Simulation summary

Compound & Space group & System & Functional & E_form (mid-gap Fermi level, growth conditions favoring the defect) [eV] \\
\hline
Mg8ZnN6 & P63/mcm & Na on Zn's site & the study of a defect (r2SCAN, against HSE06's band edges) & 3.78 \\
Ga2SiS & I-42d & Cu-on-Ga substitution & the study of a defect (r2SCAN, against HSE06's band edges) & 1.41 \\